{"formula": "initially bare rutile TiO2(110), after replacing 3.5 O per nm² by 2 F each", "case": "1.15 nm² cell", "xc": "r2SCAN+rVV10", "remark": "sensitive to the slab's thickness", "ΔV_vac relative to the unmodified surface, referenced to the bulk-like potential in the slab interior [eV]": 1.19}
{"formula": "m-HfO₂", "case": "point defect Mg_{Hf}, spin magnetic moments of 0 and 1 μB in charge states 0 and -1, respectively", "xc": "DFT-r2SCAN", "remark": "one charge is never the lowest (negative U); one vibration describes it poorly; such barriers missed their lab check, and real ones can be far lower", "electron capture barrier Eb (classical, CCD, initial charge state q = 0) [eV]": 0.00}
{"formula": "F on O's site in amorphous In-Ga-Zn oxide (In:Ga:Zn = 1:2:1)", "case": "at an O site originally bonded to Ga at 1.83 Å, Zn at 1.91 Å, Ga at 1.97 Å, Fermi level at the conduction band minimum, against ½F2 and ½O2", "xc": "HISS", "remark": "a learned potential made the glass; not checked against measurements; one site in one model; may include the glass's own relaxation; the ion has left its site, so it's more like an interstitial near a neutral vacancy", "ΔEf (charge -1) [eV]": 0.22}
{"formula": "gas-phase reaction EtCpH → cyclo[C(CHCH3)CHCHCHCH] + H2", "case": "EtCpH: 1-ethylcyclopentadiene", "xc": "transition-state theory on ωB97M-V//PBE0-D3(BJ) with Lindemann falloff", "remark": "this method missed its lab check on main-group rates", "log10 of the rate coefficient in s⁻¹ at 300 °C with N₂ as bath gas at 100 Pa": -24.0}
{"formula": "Cl-terminated Si(100)-(2×1) (one Cl per dimer atom)", "case": "etch step (*Si)2(*SiCl)Si• + CHF3(g) → (*Si)2(*SiCl)SiF + CHF2(g) (the dangling bond taking F from CHF3), lateral cell size: 1.18 nm²", "xc": "HSE06-D3(BJ)//r2SCAN+rVV10", "remark": "this method missed its lab check on barriers; its electronic state is in doubt; semilocal DFT tends to lower or remove radicals' barriers", "energy barrier from the adsorbed reactants to the transition state [eV]": 1.18, "saddle-point energy relative to the separated-reactant asymptote [eV]": 1.01, "reverse activation barrier with respect to the adsorbed final state [eV]": 1.28, "overall barrier height (greatest energy of any state above any preceding one, desorption steps included) [eV]": 1.18}
{"formula": "cubic Dy₂O₃", "case": "point defect Ti_{Dy}, lattice site of multiplicity 8 and Wyckoff letter a, bonded to 6 O, bond lengths averaging 2.28 Å", "xc": "DFT-r2SCAN", "Q_Bader(Ti), q = +1 [e]": 2.36, "Q_Bader(Ti), q = 0 [e]": 2.02, "Q_Bader(Ti), q = -1 [e]": 1.61}
{"formula": "monoclinic (P21/c) Hf0.25Zr0.75O2 with Y on 12.5% of the cation sites and compensating vacancies on 3.12% of the O sites", "case": "stress-free, one quasi-random Zr21Hf7Y4O62 cell", "xc": "DFT-HSE06", "remark": "not checked against measurements", "tr(ε∞)/3": 4.31}
{"formula": "a single Cu adatom on Ru(0001) with Mn in a quarter of its top layer", "xc": "DFT-PBEsol", "remark": "the same calculation in r2SCAN+rVV10 missed its lab check on metal adatoms; the added element's arrangement is assumed", "energy of adsorption from the free atom (negative for stable adsorption) [eV]": -3.634}
{"formula": "OH-terminated amorphous SiO₂ (4.1 OH nm⁻²)", "case": "Si atom (in H2ISi; bonded to 2 H and I, and to O of the surface) of the adsorbed product of the step O-H* + SiH2I2 → O-SiH2I* + HI, surface coverage 0.69 nm⁻²", "xc": "PBEsol ΔSCF on r2SCAN+rVV10 geometries", "remark": "not checked against measurements; one small patch, and a learned potential made the glass; the surface is metastable, as it has a lower form; the product may have lower forms", "Si 2p3/2 binding energy shift with respect to Si bound to 2 H and 2 I atoms in gaseous SiH₂I₂ [eV]": -0.13}
{"formula": "bare Ru(0001) surface relative to amorphous TiO₂ with 4.1 OH nm⁻²", "case": "initial uptake of tetrakis(dimethylamido)titanium with no inhibitor, at 10 Pa precursor", "xc": "transition-state theory on optB88-vdW//r2SCAN+rVV10 (no better than guessing on published processes)", "remark": "r2SCAN+rVV10 missed its lab check on sticking probabilities; first steps on ideal surfaces, not a film's selectivity; one patch of a glass that a learned potential made; this approach missed its lab check on selectivity; uptake on Ru(0001) may be too high; uptake on TiO2 may be too high", "log10 of the uptake selectivity for Ru(0001) over TiO₂ (ratio of rates) at 150 °C": 0.0, "log10 of the uptake selectivity for Ru(0001) over TiO₂ (ratio of rates) at 250 °C": 0.0, "log10 of the uptake selectivity for Ru(0001) over TiO₂ (ratio of rates) at 350 °C": 0.0}
{"formula": "scandium-doped wurtzite AlN (16.7% of cation sites)", "case": "(0001) thin film under -1% biaxial strain, one quasirandom Al₄₀Sc₈N₄₈ supercell, monodomain state", "xc": "DFT-PBEsol", "remark": "not checked against measurements", "stress-form piezoelectric constant (e33) [C m⁻²]": 1.79, "stress-form piezoelectric constant (e31) [C m⁻²]": -0.75, "stress-form piezoelectric constant (e15) [C m⁻²]": -0.38, "e31,f [C m⁻²]": -1.53}
{"formula": "[Si(C₄H₅O₆)(OH)₃](aq)", "case": "tetrahedral, singlet, ligand bound by 1 alcohol O, protonated at alcohol O and carboxyl O ×2; ligand, in any protonation state: L-tartrate", "xc": "ωB97M-V/SMD//B3LYP-D4 with no outer waters", "Wiberg bond order from Si to the ligand's alcohol O": 0.69, "minimum Si–OH Wiberg bond order": 0.75, "largest Wiberg index between silicon and any coordinated OH⁻": 0.76}
{"formula": "(0001) Al₀.₂₅Ga₀.₇₅N capped with Al₂O₃", "case": "O atom (bonded to 3 Al at 1.84 to 1.90 Å; 3.0 Å from the defect's centre; 5.3 Å into the amorphous Al2O3 from the interface at the Ga face (0001) of Al0.25Ga0.75N) at an O vacancy (charge 0; 4.8 Å into the amorphous Al2O3 from the interface at the Ga face (0001) of Al0.25Ga0.75N) in a stack", "xc": "HSE06 ΔSCF", "remark": "atoms' shifts narrowly missed their lab check; one small model of the interface; the glass has partly ordered; atoms move off their sites", "ΔBE(O 1s) vs. the interior mean of defect-free amorphous Al₂O₃ [eV]": 0.03}
{"formula": "gas-phase reaction MoO2HBr → MoO2 + HBr", "xc": "r2SCAN-D4//PBE0-D3(BJ)", "remark": "not checked against measurements", "heat of reaction at 298 K (ΔH, negative if exothermic) [kJ mol⁻¹]": 323.0}
{"formula": "bromellite (BeO)", "case": "point defect S_{O}", "xc": "DFT-HSE06", "remark": "a further charge may be stable; the carriers may be the host's own; a charge may not be stable", "highest thermodynamically stable charge state [e]": 4}
{"formula": "gas-phase dissociation CuCp⁻ → Cu + Cp⁻", "xc": "ωB97M-V//ωB97X-D3(BJ)", "remark": "not checked against measurements; a structure keeps a stray imaginary mode", "E_diss at 0 K [eV]": 1.32}
{"formula": "amorphous gallium zinc oxide with an atomic Ga:Zn ratio of 2:1", "case": "O atom (bonded to 2 Ga and 1 Zn; 2.88 Å from the defect) at an O vacancy holding one H (charge +1; as H on metal; the missing O was bonded to 2 Ga and 2 Zn; nearest metals Ga at 1.8 Å, Zn at 2.1 Å, Ga at 2.4 Å, Zn at 2.6 Å and Ga at 3.4 Å)", "xc": "DFT-r2SCAN", "remark": "not checked against measurements; a learned potential made the glass; without the cell's charged background, about 0.2 eV higher per unit of positive charge; with the core hole its sign may differ", "ΔEB(O 1s, initial state) with respect to the pristine-film O average [eV]": 0.00, "initial-state O 1s core-level binding energy shift relative to the same atom in the defect-free structure [eV]": -0.08}
{"formula": "the gas-phase reaction Fe(CO)4(NCMe) → Fe(CO)3(NCMe) + CO", "case": "NCMe: acetonitrile", "xc": "CCSD(T)//PBE0-D3(BJ)", "remark": "a ground state's spin is unsure; a large T1 diagnostic", "enthalpy of bond dissociation at 298 K [kJ mol⁻¹]": 135.7}
{"formula": "CH₃NH(a) → CH₃N(a) + H(a) on the W(110) facet", "xc": "r2SCAN+rVV10//rev-vdW-DF2", "remark": "the same calculation in rev-vdW-DF2 missed its lab check", "transition-state energy relative to the adsorbed reactant [eV]": 0.36}
{"formula": "the aqueous equilibrium [SnCl4(H2O)2] + Cl⁻ ⇌ [SnCl5(H2O)]⁻ + H2O", "xc": "PBE0-D3(BJ)/SMD//B3LYP-D4 with no outer waters", "remark": "the same calculation in ωB97M-V/SMD missed its lab check; the method's mean absolute error on like measurements is 8.8 log units", "log K for binding at 25 °C": 11.2}
{"formula": "Ge(100)-(2×1):Cl with one Cl on each dimer atom", "case": "etch step Cl2(g) → Cl (on its neighbour Ge) + Cl (on the site's own Ge), with the surface's Ge-Ge (the named bond) parted (the first reaction of Cl2 near the Ge-Ge back bond of (*Ge)2GeCl2; once the site has reacted with 1 Cl2), in-plane supercell area: 1.28 nm2", "xc": "HSE06-D3(BJ)//r2SCAN+rVV10 with a ωB97M-V cluster correction", "remark": "r2SCAN+rVV10 missed its lab check on barriers; another bond may react more easily; includes the strain of a crowded layer", "intrinsic activation energy (relative to the adsorbed reactant) [eV]": 0.87, "saddle-point energy relative to the separated reactants [eV]": 0.65, "backward reaction barrier [eV]": 2.83, "effective barrier, defined as the largest rise from any state to a later state [eV]": 0.87}
{"formula": "H₂O* + I* → HI* + OH* step on the (110) surface of CoAl with mixed Al/Co termination", "xc": "r2SCAN+rVV10//rev-vdW-DF2", "remark": "not checked against measurements; the slab's lower magnetic state isn't used", "reaction energy at infinite separation of the adsorbed species [eV]": 1.02}
{"formula": "extra Mg atom in OSG (SiCOH) with a CH3:Si ratio of 1:3", "case": "total charge +2, sample mean over the set of cells", "xc": "HSE06 on r2SCAN geometries", "remark": "not checked against measurements; the glass is a bond-switching model", "barrier to diffuse 10 Å from its lowest-energy site [eV]": 1.71}
{"formula": "low-density amorphous InGaZnO₄ (5.24 g/cm³)", "case": "Ga atom (bonded to 4 O; 3.76 Å from the defect) at interstitial H (charge -1; as H on metal; nearest metals In at 1.8 Å, In at 1.9 Å, Zn at 2.8 Å, Zn at 3.0 Å and Zn at 3.3 Å)", "xc": "HSE06 on r2SCAN geometries", "remark": "such values missed their lab check; a learned potential made the glass; usually not the lowest form at this charge; includes a lasting rearrangement of the glass", "⁷¹Ga C_Q [MHz]": 17.8}
{"formula": "AsGa", "sg": "F-43m", "case": "relaxed [111] tensile loading at a fixed hydrostatic pressure of 4 GPa, with the pressurized crystal as the stress and strain reference", "xc": "DFT-r2SCAN", "enthalpy change ΔH at a tensile strain of 1% [meV per atom]": 1.0, "enthalpy change ΔH at a tensile strain of 2.5% [meV per atom]": 6.5, "enthalpy change ΔH at a tensile strain of 5% [meV per atom]": 25.4, "enthalpy change ΔH at a tensile strain of 7.5% [meV per atom]": 55.4, "enthalpy change ΔH at a tensile strain of 10% [meV per atom]": 94.9, "enthalpy change ΔH at a tensile strain of 12.5% [meV per atom]": 142.6}
{"formula": "wurtzite AlN with Ca on 4.17% of the cation sites and O on 4.17% of the anion sites", "case": "stress-free, one quasi-random Al46Ca2N46O2 cell, lowest unconstrained path found for polarization reversal in 48 formula units", "xc": "DFT-r2SCAN", "remark": "not checked against measurements", "ΔEsw (switching barrier) [meV per formula unit]": 79.4}
{"formula": "the gas-phase dissociation MgHCl⁻ → MgCl⁻ + H", "xc": "ωB97M-V//ωB97X-D3(BJ)", "remark": "not checked against measurements", "E_diss at 0 K [eV]": 1.83}
{"formula": "gas-phase reaction SiHF₂⁻ → SiHF⁻ + F", "xc": "ωB97M-V//ωB97X-D3(BJ)", "remark": "not checked against measurements", "E_diss at 0 K [eV]": 6.24}
{"formula": "inward diffusion of O at the Si-terminated NbSi2(10-12) surface", "case": "the most weakly bound atom of an adsorbed layer of 4.9 O atoms/nm² (5 per cell), with the others left on the surface, from its most stable site on the surface to that up to 2.15 Å deep", "xc": "rev-vdW-DF2", "remark": "not checked against measurements; a lower route may have been missed; the saddle leads to a state with another adatom moved", "overall activation barrier Ea (not ZPE-corrected) [eV]": 1.89, "ZPE correction to the activation energy [eV]": -0.03, "pre-exp. factor (300 °C) [s⁻¹]": 6.9e+12}
{"formula": "wurtzite GaN co-doped with Mg (8.33% of cation sites) and Hf (8.33% of cation sites)", "case": "(0001) film, biaxial strain ε = +2%, one quasi-random cation arrangement in a Ga₄₀Mg₄Hf₄N₄₈ cell", "xc": "DFT-PBEsol", "remark": "not checked against measurements", "lattice parameter a [angstrom]": 3.298, "lattice parameter c [angstrom]": 5.130}
{"formula": "Cl at an interstitial site in amorphous In-Ga oxide (In:Ga = 1:5 at. ratio)", "case": "averaged across sites, EF at the CBM, relative to half the Cl₂ energy", "xc": "DFT-r2SCAN", "remark": "a learned potential made the glass; not checked against measurements", "ΔEf (charge -1) [eV]": -0.81}
{"formula": "(0001) surface of β-Si₃N₄ with NH₂ and NH coverages of 6.0 and 6.0 nm⁻²", "case": "surface N atom (bonded to 2 Si, and to Hf of the adsorbate; 1.5 Å below the adsorbate-free surface's top heavy atom) beside the adsorbed product of the step N-HfCl2(NH2)* + NH3 → N-HfCl(NH2)2* + HCl (earlier: HfCl4 binds at N-H and loses Cl as HCl, then NH3 replaces the grafted group's Cl with NH2, releasing HCl), surface coverage 0.67 nm⁻²", "xc": "PBEsol ΔSCF on r2SCAN+rVV10 geometries", "remark": "its lab check passed, but had no case like this; the product may have lower forms", "N 1s XPS peak position on a binding-energy scale zeroed at the adsorbate-free surface's vacuum level and calibrated with one measured line [eV]": 399.81, "N 1s relative binding energy (substrate line set to zero) [eV]": -0.75}